DFT results

Crystal; System; Method; Remark; Result
substitutional Cl at a top-layer Si site of the Si-terminated C54-TiSi2(111) surface; indexed with a < b < c, Cl off-site after relaxation; BEEF-vdW on rescaled rev-vdW-DF2 geometries; "the same calculation in rev-vdW-DF2 missed its lab check on pure metals; the clean surface is partly reconstructed"; "Cl-for-Si substitutional energy with μ(Cl) = E(HCl, gas) − ½E(H2, gas) and μ(Si) = E(solid Si) per atom -0.97 eV; E_seg (vs. equivalent site 4.4 Å deep, negative when this site is preferred) -3.37 eV"
Ru_Mo defect 5.2 Å below the Mo(111) surface; -; BEEF-vdW on rescaled rev-vdW-DF2 geometries; the same calculation in rev-vdW-DF2 missed its lab check on pure metals; substitutional formation energy E_form (Ru supplied by solid ruthenium, Mo removed to solid molybdenum) 0.54 eV
Ni in place of one Rh atom 1.8 Å below the Rh(100) surface; -; rev-vdW-DF2; this method missed its lab check on pure metals; "energy of substituting an atom from ferromagnetic solid nickel for rhodium, with the removed atom going to solid rhodium 0.18 eV; E_seg (vs. equivalent site 3.7 Å deep, negative when this site is preferred) -0.06 eV"
Ti in place of one Ru atom in the top plane of the stepped Ru(10-15) surface; -; rev-vdW-DF2; this method missed its lab check on pure metals; "substitutional formation energy E_form (Ti supplied by solid titanium, Ru removed to solid ruthenium) -1.66 eV; E_seg (vs. equivalent site 3.9 Å deep, negative when this site is preferred) -0.44 eV"
Ge_Si defect in the first atomic layer of Si-terminated t-MoSi2(112); -; r2SCAN+rVV10 on rescaled rev-vdW-DF2 geometries; the same calculation in rev-vdW-DF2 missed its lab check on pure metals; "substitutional formation energy E_form (Ge supplied by solid germanium, Si removed to solid silicon) -0.10 eV; E_seg (vs. equivalent site 4.4 Å deep, negative when this site is preferred) -0.70 eV"